{"formula": "MgZn5SSe5", "sg": "#8", "case": "Zn-site Sb (SbZn) (site 1 of 5), 1 in 15", "xc": "vdW-DF2", "total spin moment ms of the cell [μB]": 0.984, "highest spin magnetic moment among all atomic sites [μB]": 0.267}
{"formula": "Sc4InGa3N8", "sg": "#156", "case": "neutral N-site vacancy (VN) (site 8 of 8), 48-atom cell", "xc": "mTASK", "total spin moment ms of the cell [μB]": 1, "highest spin magnetic moment among all atomic sites [μB]": 0.138}
{"formula": "ScCd3InO6", "sg": "#160", "case": "Cd-site Au (AuCd) (site 2 of 3), 1 in 12", "xc": "PBEsol", "remark": "doubtful: the cell isn't fully relaxed", "total spin moment ms of the cell [μB]": 0.333, "highest spin magnetic moment among all atomic sites [μB]": 0.085}
{"formula": "beta-strontium orthosilicate", "sg": "#14", "case": "Si-site Ga (GaSi), 1 in 4", "xc": "PBEsol+D3", "total spin moment ms of the cell [μB]": 1, "highest spin magnetic moment among all atomic sites [μB]": 0.494}
{"formula": "MnCuGa", "sg": "#189", "case": "Ga-site Ge (GeGa), 1 in 9", "xc": "r2SCAN", "remark": "doubtful", "total spin moment ms of the cell [μB]": 31.2}
{"formula": "LiCaCl3", "sg": "#161", "case": "Ca-site Y (YCa), 1 in 6", "xc": "PBEsol", "total spin moment ms of the cell [μB]": 1, "highest spin magnetic moment among all atomic sites [μB]": 0.427}
{"formula": "TiRuAl2", "sg": "#216", "case": "neutral Ru-on-Al antisite (RuAl) (next to 4 Al and 4 Ru), 32-atom cell", "xc": "PBEsol", "remark": "doubtful: the moment doesn't fit the electron count, so bands are partly filled on this k-mesh", "total spin moment ms of the cell [μB]": 3.259, "highest spin magnetic moment among all atomic sites [μB]": 0.898}
{"formula": "Fe4CoGa", "sg": "#123", "case": "Ga-site Zn (ZnGa), 1 in 4", "xc": "r2SCAN", "remark": "doubtful", "total spin moment ms of the cell [μB]": 49.38}